First-principles data

Calculations on Y2Ti2O7 [C2/m] with r2SCAN yield a low-frequency dielectric constant of 14.5.